Simulation summary

With hybrid DFT (HSE06), we obtain for Ge(001)/PtGe2(100) heterointerface with Sb atoms occupying Ge sites (1.55 × 10¹⁴ atoms per square centimeter) (remark: the Fermi level reaches a band edge; a lone dopant may differ; an idealized interface; the same calculation in r2SCAN failed its lab check) an electron barrier of 0.63 eV and a hole barrier of 0.12 eV. Calculations on an a-Sc2O3/Ge gate stack with r2SCAN with hybrid band edges, after melting in r2SCAN (remark: this method failed its lab check) yield an electron barrier of 2.434 eV and a hole barrier of 2.725 eV. With r2SCAN+rVV10 with HSE06 band edges, we obtain for an In(101) coating on rock salt-type NaCl(001) an electron barrier of 2.73 eV. With r2SCAN with hybrid band edges, we obtain for an a-Al0.9Si0.1O1.55/WS2 monolayer gate stack (remark: a learned potential made the glass; this method failed its lab check) an electron barrier of 1.955 eV and a hole barrier of 3.457 eV. Calculations on the Gd5Si3–Si(100) interface, with segregated Sc with r2SCAN with HSE06 band edges (remark: this method failed its lab check; 4f levels left out) yield an electron barrier of 0.13 eV and a hole barrier of 0.99 eV. With r2SCAN with HSE06 band edges, we obtain for the TiFe–Si(110) interface (remark: this method failed its lab check) an electron barrier of 0.38 eV and a hole barrier of 0.74 eV. Calculations on the RhPb2–AlN(000-1) interface with r2SCAN with HSE06 band edges (remark: this method failed its lab check) yield an electron barrier of 3.74 eV and a hole barrier of 1.87 eV. With r2SCAN+rVV10 with HSE06 band edges, we obtain for a Mo(110) coating on In2O3(110) (bixbyite type) an electron barrier of -0.49 eV. With r2SCAN with HSE06 band edges, we obtain for the Pt–ZnO(10-10) interface (remark: this method failed its lab check) an electron barrier of 0.70 eV and a hole barrier of 1.80 eV. When Pt on ZnO is measured, the Schottky barrier for electrons is 0.75 eV ((10-10) face, n-type). With r2SCAN with HSE06 band edges, we obtain for Hf2Ga on AlGaN2(0001) (remark: this method failed its lab check) an electron barrier of 0.38 eV and a hole barrier of 3.80 eV. Calculations on Ni2In on diamond(110) with r2SCAN with HSE06 band edges (remark: this method failed its lab check) yield an electron barrier of 4.07 eV and a hole barrier of 1.23 eV. Calculations on Sc5Sn3 on AlGaN2(000-1) with r2SCAN with HSE06 band edges (remark: this method failed its lab check) yield an electron barrier of 1.24 eV and a hole barrier of 2.94 eV. Calculations on Tl(0001) on BaO-ended BaZrO3(001) (cubic perovskite structure) with r2SCAN+rVV10 with HSE06 band edges yield an electron barrier of 1.83 eV. Calculations on TiPdGe on SiGe(110) with r2SCAN with HSE06 band edges (remark: this method failed its lab check) yield an electron barrier of 0.68 eV and a hole barrier of 0.36 eV. Calculations on Dy on Ga2AsSb(001) with r2SCAN with HSE06 band edges (remark: this method failed a lab check: a barrier's change between two contacts on one III–V crystal; this method failed a lab check: a barrier's change between two nitrides or other such compounds on Si or Ge; 4f levels left out) yield an electron barrier of -0.24 eV and a hole barrier of 0.65 eV. With r2SCAN with HSE06 band edges, we obtain for the LaPd5–α-Ga2O3(0001) interface (remark: this method failed its lab check) an electron barrier of 1.26 eV and a hole barrier of 3.36 eV.